Crystal & Space group & System & Theory & Remark & Result \\
\hline
C3 Ga2 Zr5 & C2/m, #12 & substitutional Hf on the Zr site (site 1 of 3), 1 in 15 & DFT-PBEsol & doubtful: it relaxed to a cell whose proportions differ from the given one's by over 8% & density of electronic states g(E) within roughly 0.4 eV on either side of the Fermi level 0.343 states/eV per atom \\
Mo1 N1 Ta1 & P4/nmm, #129 & substitutional Mn on the Mo site, 1 in 8 & DFT-r2SCAN & - & density of electronic states g(E) within roughly 0.4 eV on either side of the Fermi level 0.318 states/eV per atom \\
Fe4PtPd & F-43m & Au substituting for Fe, 1 in 16 & DFT-HSE06 & - & density of electronic states g(E) within roughly 0.4 eV on either side of the Fermi level 0.383 states/eV per atom; degree of spin polarisation around E_F -40.43 %; net spin magnetization integrated over the cell 47.38 μB; highest spin moment of any atom 3.249 μB \\
Pt1 Rh2 S4 & I41/amd, #141 & substitutional Bi on the S site, 1 in 16 & DFT (LDA) & - & density of electronic states g(E) within roughly 0.4 eV on either side of the Fermi level 0.499 states/eV per atom \\
Pd1 Ti1 Zn2 & F-43m, #216 & substitutional Ag on the Pd site, 1 in 8 & OFR2 & - & density of electronic states g(E) within roughly 0.4 eV on either side of the Fermi level 0.443 states/eV per atom \\
Ag2 Sr1 Zn1 & R3m, #160 & neutral Ag self-interstitial, 32-atom cell & HISS & - & density of electronic states g(E) within roughly 0.4 eV on either side of the Fermi level 0.360 states/eV per atom \\
Mo3GaB3 & Imm2 & - & DFT-PBEsol & - & density of electronic states g(E) within roughly 0.4 eV on either side of the Fermi level 0.380 states/eV per atom \\
In4Bi2SeS & F222 & - & AM05 & - & density of electronic states g(E) within roughly 0.4 eV on either side of the Fermi level 0.324 states/eV per atom \\
ordered ZrSb0.5As0.25P0.25 & P-3m1, #164 & - & r2SCAN+SOC & - & density of electronic states g(E) within roughly 0.4 eV on either side of the Fermi level 0.307 states/eV per atom \\
ordered Ca4As2.5P0.5 & I-4, #82 & neutral Ca vacancy (site 1 of 2), 28-atom cell & DFT-HSE06 & - & density of electronic states g(E) within roughly 0.4 eV on either side of the Fermi level 0.403 states/eV per atom \\
Bi1 Ge1 Te3 & P21/m, #11 & substitutional Si on the Bi site, 12.5% Si & DFT-r2SCAN & - & density of electronic states g(E) within roughly 0.4 eV on either side of the Fermi level 0.459 states/eV per atom \\
K3 O9 Sc1 Ta2 & P-3m1, #164 & substitutional Zr on the Ta site, 1 in 6 & optB88-vdW & - & density of electronic states g(E) within roughly 0.4 eV on either side of the Fermi level 0.604 states/eV per atom \\
ordered AuIn0.5Al1.5 & P-4m2, #115 & - & SCAN+rVV10 & - & density of electronic states g(E) within roughly 0.4 eV on either side of the Fermi level 0.276 states/eV per atom \\
Nb1 O8 Sr6 & I4/mmm, #139 & substitutional Cl on the O site (6-fold site), 1 in 16 & r2SCAN+D3(BJ) & - & density of electronic states g(E) within roughly 0.4 eV on either side of the Fermi level 0.438 states/eV per atom \\
I1 Li2 Ni1 O6 & R3, #146 & substitutional Co on the Ni site, 1 in 4 & DFT-HSE06 & - & density of electronic states g(E) within roughly 0.4 eV on either side of the Fermi level 0.079 states/eV per atom; degree of spin polarisation around E_F 97.20 %; net spin magnetization integrated over the cell 9 μB; highest spin moment of any atom 3.316 μB \\
ZrNiGe & Pnma & - & DFT-r2SCAN & - & density of electronic states g(E) within roughly 0.4 eV on either side of the Fermi level 0.428 states/eV per atom \\